First-principles data

| crystal | space group | method | result |
|---|---|---|---|
| InAl2P2N | I-4m2, #119 | PBEsol | single-crystal elastic constant C13 77.11 GPa; single-crystal elastic constant C33 105.5 GPa; single-crystal elastic constant C44 51.25 GPa; νH 0.304; empirically estimated Vickers hardness 6.646 GPa; polycrystalline P-wave velocity 6.380 km s⁻¹ |
| CuPbF6 | R-3, #148 | PBEsol | single-crystal elastic constant C13 16.19 GPa; single-crystal elastic constant C33 61.13 GPa; single-crystal elastic constant C44 17.05 GPa; largest local magnetic moment (spin contribution) 0.779 μB; νH 0.165; polycrystalline P-wave velocity 2.516 km s⁻¹ |
| BaRaPd2O6 | P3m1 | HSE06 | single-crystal elastic constant C13 21.01 GPa; single-crystal elastic constant C33 212.9 GPa; single-crystal elastic constant C44 11.22 GPa; νH 0.314; polycrystalline P-wave velocity 3.787 km s⁻¹; transverse elastic wave velocity in the polycrystal 1.973 km s⁻¹ |
| ordered Mg0.4Cd0.2Zn0.4Se | I-4m2, #119 | HSE06 | single-crystal elastic constant C13 45.43 GPa; single-crystal elastic constant C33 72.27 GPa; single-crystal elastic constant C44 27.72 GPa; νH 0.330; polycrystalline P-wave velocity 4.273 km s⁻¹; transverse elastic wave velocity in the polycrystal 2.152 km s⁻¹ |
| HfTiPdCu | P4mm, #99 | PBEsol | single-crystal elastic constant C13 124.8 GPa; single-crystal elastic constant C33 214.8 GPa; single-crystal elastic constant C44 93.20 GPa; orientationally averaged unscreened plasma frequency 4.123 eV; unscreened plasma energy in the basal plane 4.221 eV; intraband plasma frequency ωp (E ∥ c) 3.919 eV |
| Sr4SbBiO | I4mm | PBEsol | single-crystal elastic constant C13 22.09 GPa; single-crystal elastic constant C33 59.40 GPa; single-crystal elastic constant C44 23.23 GPa; νH 0.228; polycrystalline P-wave velocity 3.724 km s⁻¹; transverse elastic wave velocity in the polycrystal 2.212 km s⁻¹ |
| W2GeP | P4mm, #99 | PBEsol | single-crystal elastic constant C13 145.4 GPa; single-crystal elastic constant C33 365.7 GPa; single-crystal elastic constant C44 167.1 GPa; νH 0.227; polycrystalline P-wave velocity 5.676 km s⁻¹; transverse elastic wave velocity in the polycrystal 3.373 km s⁻¹ |
| Fe2Ni2In | R-3m, #166 | PBEsol | single-crystal elastic constant C13 111.1 GPa; single-crystal elastic constant C33 236.9 GPa; single-crystal elastic constant C44 45.61 GPa; largest local magnetic moment (spin contribution) 2.622 μB; νH 0.392; polycrystalline P-wave velocity 4.926 km s⁻¹ |
| ordered LiAl0.5In0.5Se2 | I-4, #82 | PBEsol | single-crystal elastic constant C13 31.98 GPa; single-crystal elastic constant C33 49.84 GPa; single-crystal elastic constant C44 22.88 GPa; νH 0.317; polycrystalline P-wave velocity 3.734 km s⁻¹; transverse elastic wave velocity in the polycrystal 1.933 km s⁻¹ |
| TiSn3C4 | P3m1, #156 | PBEsol | single-crystal elastic constant C13 72.35 GPa; single-crystal elastic constant C33 270.5 GPa; single-crystal elastic constant C44 52.87 GPa; νH 0.286; polycrystalline P-wave velocity 6.208 km s⁻¹; transverse elastic wave velocity in the polycrystal 3.397 km s⁻¹ |
| AgCuAl2S4 | I-4, #82 | PBEsol | single-crystal elastic constant C13 71.41 GPa; single-crystal elastic constant C33 107.2 GPa; single-crystal elastic constant C44 36.48 GPa; νH 0.348; polycrystalline P-wave velocity 5.623 km s⁻¹; transverse elastic wave velocity in the polycrystal 2.715 km s⁻¹ |
| Li2BaCaP2 | P-3m1 | PBEsol | single-crystal elastic constant C13 28.08 GPa; single-crystal elastic constant C33 73.65 GPa; single-crystal elastic constant C44 37.64 GPa; νH 0.203; polycrystalline P-wave velocity 5.416 km s⁻¹; transverse elastic wave velocity in the polycrystal 3.307 km s⁻¹ |
| Sc2Ti3Ir | R-3m, #166 | PBEsol | single-crystal elastic constant C13 95.20 GPa; single-crystal elastic constant C33 172.6 GPa; single-crystal elastic constant C44 39.72 GPa; largest local magnetic moment (spin contribution) 0.360 μB; νH 0.369; polycrystalline P-wave velocity 4.965 km s⁻¹ |
| Ca2HgI4 | R-3m, #166 | rVV10 | single-crystal elastic constant C13 8.83 GPa; single-crystal elastic constant C33 19.64 GPa; single-crystal elastic constant C44 6.60 GPa; νH 0.277 |
| MgCd3Zn2S6 | P3m1, #156 | PBEsol | single-crystal elastic constant C13 46.18 GPa; single-crystal elastic constant C33 113.7 GPa; single-crystal elastic constant C44 17.23 GPa; νH 0.356; polycrystalline P-wave velocity 4.657 km s⁻¹; transverse elastic wave velocity in the polycrystal 2.203 km s⁻¹ |
| MgB2GeO6 | R-3, #148 | LDA | single-crystal elastic constant C13 81.34 GPa; single-crystal elastic constant C33 237.1 GPa; single-crystal elastic constant C44 78.79 GPa; νH 0.245; polycrystalline P-wave velocity 8.683 km s⁻¹; transverse elastic wave velocity in the polycrystal 5.048 km s⁻¹ |